Computed values

Crystal & Symmetry & Functional & Volume [A^3/atom] \\
\hline
PbP$_{7}$ & P2$_{1}$/c & r2SCAN meta-GGA & 22.5 \\
LaPdHg & P-62m & r2SCAN meta-GGA & 23.8 \\